Simulation summary

When NbIrGa5 (P4/mmm) is calculated with DFT (PBEsol), the density of states within about 0.2 eV of the Fermi level is 0.481 states/eV per atom.
We ran AM05 on TiRh (P4/mmm) (+2% biaxial strain in the (001) plane) and found that its density of states within about 0.2 eV of the Fermi level is 1.335 states/eV per atom and its mean Fermi velocity is 3.430 10⁵ m/s.
We ran r²SCAN+rVV10 on MoSnS2Te2 (P-3m1) (on the lattice of ZrSnS2Te2) (remark: doubtful) and found that its density of states within about 0.2 eV of the Fermi level is 0.500 states/eV per atom.
We ran HSE06+D3(BJ) on CaRuAs (P4/nmm, no. 129) and found that its density of states within about 0.2 eV of the Fermi level is 0.532 states/eV per atom, its shear modulus (Hill average) is 56.45 GPa, its Young's modulus (Hill average) is 143.3 GPa, its elastic constant C11 is 215.3 GPa, its elastic constant C12 is 66.81 GPa and its elastic constant C13 is 68.40 GPa.
We ran DFT-LDA on CuPtNi2Al2 (Amm2) (-1.6% uniaxial strain along [001]) and found that its density of states within about 0.2 eV of the Fermi level is 0.435 states/eV per atom.
We ran DFT (PBEsol) on Ga$_3$B$_2$N$_4$Sb (Cm, no. 8) and found that its density of states within about 0.2 eV of the Fermi level is 0.120 states/eV per atom.
We ran BEEF-vdW on CdSiAsN (I2$_1$2$_1$2$_1$, no. 24) and found that its density of states within about 0.2 eV of the Fermi level is 0.038 states/eV per atom.
When Ag$_3$In (I4/mmm, no. 139) (-0.8% [001] uniaxial strain) is calculated with mBEEF, the density of states within about 0.2 eV of the Fermi level is 0.274 states/eV per atom, the mean Fermi velocity is 13.59 10⁵ m/s, the energy relative to the unstrained cell is 0.105 meV/atom and the uniaxial stress, positive in tension is -0.267 GPa.